{"compound": "Cl_O in amorphous In-Ga-Zn-O (In:Ga:Zn = 1:1:2)", "system": "nearest neighbors of the original O atom: In (2.04 Å), Zn (2.07 Å), Zn (2.10 Å), In (2.17 Å)", "method": "DD-PBE0", "remark": "a learned potential made the glass; not checked against measurements; one site in one model; includes a lasting rearrangement of the glass", "transition level below conduction band (+1/-1) [eV]": 0.01}
{"compound": "amorphous indium zinc oxide (1:3 In:Zn) with one O replaced by N", "system": "at an O position whose bonds to Zn were 1.92, 1.96, 1.99 and 2.02 Å long before the defect was created", "method": "r2SCAN", "remark": "a learned potential made the glass; not checked against measurements, and a related check on crystals missed; the RPA puts such levels lower in energy; one site in one model; in a larger cell the conduction band may take its electrons", "transition level below conduction band (+1/-1) [eV]": 0.03}
{"compound": "N_O in a-Ga2O3", "system": "O site, originally CN = 3 with r(O–Ga) = 1.82, 1.87, 2.16 Å", "method": "HISS", "remark": "a learned potential made the glass; not checked against measurements, and a related check on crystals missed; one site in one model", "transition level below conduction band (+1/-1) [eV]": 1.96, "transition level above valence band (+1/-1) [eV]": 2.52}
{"compound": "N_O in a-In2O3", "system": "at an O position whose bonds to In were 2.06, 2.13, 2.21 and 2.44 Å long before the defect was created", "method": "HISS", "remark": "a learned potential made the glass; not checked against measurements, and a related check on crystals missed; one site in one model", "transition level below conduction band (+1/-1) [eV]": 0.74, "transition level above valence band (+1/-1) [eV]": 2.09}